Mg4Rh2CoAu (space group R-3m) was studied in DFT-r2SCAN, where its theoretical density equals 7.644 g/cc, its average nearest-neighbor distance equals 2.665 angstrom, its unit-cell parameter a equals 4.404 angstrom, its c-axis lattice parameter equals 21.68 angstrom and its mean bond length between the Co site and its 8 nearest neighbours equals 2.670 angstrom.
Within DFT-r2SCAN, HfZrO4 (space group I41/a) (+0.5% biaxial strain in the (001) plane) is found to have an energy relative to the unstrained structure of 0.856 meV atom⁻¹ and an average in-plane stress (σxx + σyy)/2 (tensile > 0) of 2.955 GPa.